Computed values

LiO (lithium peroxide) (P-6m2), (11-20) face, 7.8 Å thick film by r2SCAN -> surface energy per unit area 1.07 J/m²
MnIn2GeO6 (R3), Ga_Mn defect, site fraction 1/4 by HSE06 (remark: doubtful: the moment doesn't fit the electron count, so bands are partly filled on this k-mesh) -> calculated width of the largest electronic gap close to EF 1.363 eV, calculated energy gap between occupied and unoccupied states 0.000 eV, total spin moment per cell 15 μ_B, largest atomic spin magnetic moment 4.568 μ_B
In2GaAlAs4 (P-4m2), V_In⁰ defect, 32-site supercell by HSE06 -> calculated energy gap between occupied and unoccupied states 0.000 eV
Hf2Co3Si4(001) surface (P2_1/c), 9.6 Å thick film by r2SCAN -> surface energy per unit area 2.40 J/m²
TlF, (010) film, about 9 Å thick by HSE06 -> ionisation energy 5.97 eV
Ca2Nb2SnGe (Cmcm) by PET-MAD-S 1.6 (machine-learned potential) -> polycrystalline shear wave velocity 2.665 km/s, Debye temperature (elastic) 307.4 K
LaScGeO5 (C2/c) by PBEsol -> low-frequency dielectric constant 24.3
AlB2 (aluminum diboride) (P6/mmm) by r2SCAN -> cell volume per atom 8.5 Å³/atom
SrCa2Ir (Cmcm), V_Ir⁰ defect, 24-atom simulation cell, with respect to the elemental phases by HSE06 (remark: doubtful: it includes the strain energy of another functional's geometry) -> formation energy 1.08 eV
Rb2CoSe2 (Ibam), Mn substituting for Co, 1 in 6 by PBEsol+DMFT (remark: not the ground state) -> maximum PM-phase persistent d-shell moment 4.765 μ_B, largest instantaneous d-shell magnetic moment 4.789 μ_B
CaNi2P2O8 (R-3), Na substituting for Ca, 1 in 4 by r2SCAN -> length of lattice vector a 4.732 angstrom, cell parameter along the c axis 21.62 angstrom, mean distance between the dopant and its 12 nearest neighbours 2.876 angstrom, atomic volume change ΔΩ/Ω0 1.430 %
MgHg2SSe2 (Cmc21) by HSE06 -> calculated VBM–CBM gap 1.25 eV
TiNb2As(110) surface (I-4), 14.4 Å thick film by HSE06 -> work function 3.43 eV
Ca4Au5Si3 (Cm), C_i⁰ defect, 36-atom simulation cell, with respect to the elemental phases by r2SCAN+SOC (remark: doubtful: it includes the strain energy of another functional's geometry) -> formation energy 1.52 eV
YRh2As2 (P4/nmm), (100) surface, 8.3 Å film by r2SCAN+SOC (remark: doubtful: it includes the strain energy of another functional's geometry) -> surface energy per unit area 1.03 J/m²
Au3AgSn3 (R-3), (0001) surface, 11.5 Å film by LDA (remark: doubtful: it includes the strain energy of another functional's geometry) -> surface energy per unit area 0.56 J/m²
SrRhGa6 (P4/mmm), Rh_i⁰ defect, 32-site supercell by r2SCAN -> maximum change in position of a host atom 0.095 angstrom
BaIn2O4 (P2_1/m), Pb_In defect (site 1 of 2), site fraction 1/8 by optB86b-vdW (remark: doubtful: it includes the strain energy of another functional's geometry) -> energy of substitution 1.87 eV
HfZrS4 (C2/c) by rev-vdW-DF2 -> calculated Eg (direct) 1.208 eV
RbBeF3 (P2_12_12_1) by SevenNet-0 (machine-learned potential) -> Voigt–Reuss–Hill shear modulus 11.11 GPa, Young's modulus (Voigt–Reuss–Hill average) 27.88 GPa, VRH Poisson's ratio 0.255, longitudinal wave velocity of the polycrystalline aggregate 3.411 km/s, polycrystalline shear wave velocity 1.956 km/s, Debye temperature (elastic) 250.0 K
ZrSnS4 (Pmc2_1), freestanding sheet, 1L by rVV10 -> formation energy from the elements -0.95 eV per atom
TiRuO3 (P2_1/m) by PBEsol+DMFT -> maximum PM-phase persistent d-shell moment 0.036 μ_B, largest instantaneous d-shell magnetic moment 1.172 μ_B
Fr2RbGaF6 (Fm-3m), neutral Rb-on-Fr antisite, 30-atom cell by TASK -> calculated width of the largest electronic gap close to EF 9.150 eV, calculated energy gap between occupied and unoccupied states 9.150 eV
Ta4IrCo (P4/mcc) by HSE06 -> calculated VBM–CBM gap 0.00 eV
Al5B2N7 (R3m), C_N defect (site 5 of 7), 14.3% C doping by BLYP -> calculated width of the largest electronic gap close to EF 1.207 eV, calculated energy gap between occupied and unoccupied states 0.000 eV
Zr5NbC5 (C2/m) by r2SCAN -> minimum atomic pair distance r_min 2.248 angstrom
AgSbS2 (silver antimony sulfide) (Pnma) by r2SCAN -> hole eff. mass (directional harmonic avg.) 1.412 m₀
GeTe (germanium telluride), thin (100)-oriented layer, thickness ≈ 12 Å by HSE06 -> calculated VBM–CBM gap 0.70 eV
U2SbAsSe2 (P2_1/m) by r2SCAN -> cell volume per atom 24.7 Å³/atom
CaGaAl2 (Pnma), (001) surface, 16.9 Å film by HSE06 -> work function 3.70 eV
VGeO4(110) surface (I4_1md), 6.6 Å thick film by HSE06 -> electron affinity 5.17 eV
Pb5S3SeTe(100) surface (Imm2), 8.5 Å thick film by GAM (remark: doubtful: it includes the strain energy of another functional's geometry) -> surface energy per unit area 0.12 J/m²